DFT results

| Formula | Symmetry | Functional | Result |
|---|---|---|---|
| KHIBr | Pm | r²SCAN + spin-orbit coupling | hole-band spin splitting 0.00 meV; valence-band spin-splitting coefficient α 0.08 eV Å; energy separation of the spin-split conduction bands 0.00 meV |
| V₂Al₂Rb₂O₉ | P1̄ | r²SCAN + spin-orbit coupling | hole-band spin splitting 0.00 meV; valence-band spin-splitting coefficient α 0.00 eV Å; energy separation of the spin-split conduction bands 0.00 meV; conduction band spin splitting parameter αc 0.00 eV Å |
| MgI₂ | R3̄m | r²SCAN + spin-orbit coupling | hole-band spin splitting 0.00 meV; valence-band spin-splitting coefficient α 0.00 eV Å; energy separation of the spin-split conduction bands 0.00 meV; conduction band spin splitting parameter αc 0.00 eV Å |
| Zr₂HgI₄ | C2/m | r²SCAN + spin-orbit coupling | hole-band spin splitting 0.00 meV; valence-band spin-splitting coefficient α 0.00 eV Å; energy separation of the spin-split conduction bands 0.00 meV; conduction band spin splitting parameter αc 0.00 eV Å |
| KCuF4 | P21/c | r²SCAN + spin-orbit coupling | hole-band spin splitting 0.00 meV; valence-band spin-splitting coefficient α 0.00 eV Å; energy separation of the spin-split conduction bands 0.00 meV; conduction band spin splitting parameter αc 0.00 eV Å |
| C10H11N3O3 | Cc | r²SCAN + spin-orbit coupling | hole-band spin splitting 0.00 meV; energy separation of the spin-split conduction bands 0.00 meV |
| InK₃I₄ | Cmmm | r²SCAN + spin-orbit coupling | hole-band spin splitting 0.00 meV; valence-band spin-splitting coefficient α 0.00 eV Å; energy separation of the spin-split conduction bands 0.00 meV; conduction band spin splitting parameter αc 0.00 eV Å |
| Mo₂AlNaO₈ | C2/c | r²SCAN + spin-orbit coupling | hole-band spin splitting 0.00 meV; valence-band spin-splitting coefficient α 0.00 eV Å; energy separation of the spin-split conduction bands 0.00 meV; conduction band spin splitting parameter αc 0.00 eV Å |
| RbICl₆ | C2/c | r²SCAN + spin-orbit coupling | hole-band spin splitting 0.00 meV; valence-band spin-splitting coefficient α 0.00 eV Å; energy separation of the spin-split conduction bands 0.00 meV; conduction band spin splitting parameter αc 0.00 eV Å |
| AlAuLa₂Te₅ | Cmc2₁ | r²SCAN + spin-orbit coupling | hole-band spin splitting 11 meV; valence-band spin-splitting coefficient α 0.40 eV Å; energy separation of the spin-split conduction bands 15 meV; conduction band spin splitting parameter αc 0.39 eV Å |
| Bi₃Sr₆Sb | P2₁/c | r²SCAN + spin-orbit coupling | hole-band spin splitting 0.00 meV; valence-band spin-splitting coefficient α 0.00 eV Å; energy separation of the spin-split conduction bands 0.00 meV; conduction band spin splitting parameter αc 0.00 eV Å |
| LiNaCsAs | P2₁/m | r²SCAN + spin-orbit coupling | hole-band spin splitting 0.00 meV; valence-band spin-splitting coefficient α 0.00 eV Å; energy separation of the spin-split conduction bands 0.00 meV; conduction band spin splitting parameter αc 0.00 eV Å |
| BiRbP₂S₆ | P2₁ | r²SCAN + spin-orbit coupling | hole-band spin splitting 0.00 meV; valence-band spin-splitting coefficient α 0.06 eV Å; energy separation of the spin-split conduction bands 62 meV; conduction band spin splitting parameter αc 0.27 eV Å |
| RbB₃N₂H₁₂ | P2₁/c | r²SCAN + spin-orbit coupling | hole-band spin splitting 0.00 meV; valence-band spin-splitting coefficient α 0.00 eV Å; energy separation of the spin-split conduction bands 0.00 meV; conduction band spin splitting parameter αc 0.00 eV Å |
| Ta₂Mg₂O₇ | P1̄ | r²SCAN + spin-orbit coupling | hole-band spin splitting 0.00 meV; valence-band spin-splitting coefficient α 0.00 eV Å; energy separation of the spin-split conduction bands 0.00 meV; conduction band spin splitting parameter αc 0.00 eV Å |
| K2AgIrCl6 | R-3 | r²SCAN + spin-orbit coupling | hole-band spin splitting 0.00 meV; valence-band spin-splitting coefficient α 0.00 eV Å; energy separation of the spin-split conduction bands 0.00 meV; conduction band spin splitting parameter αc 0.00 eV Å |